LaCsS2 in R-3m, biaxially strained by +1% in the (0001) plane by HSE06@PBE → calculated smallest direct gap 3.527 eV
AlNO4 in P3221 by DFT (PBE) → density 2.832 g/cm³, mean distance to the nearest neighbour 1.449 Å, lattice constant a 4.492 Å, lattice constant c 10.57 Å, mean distance from the N site to its 4 nearest neighbours 1.380 Å